compound & symmetry & system & method & remark & result \\
\hline
ordered W$_{0.5}$Mo$_{0.5}$O$_3$ & - & free-standing 2D crystal, +4.5% biaxial strain in its plane & PBE & doubtful & ionization potential 9.0 eV \\
Nb3MoCo8 & P-4m2 & at 3 GPa & PBEsol & - & theoretical electronic band gap 0.0 eV \\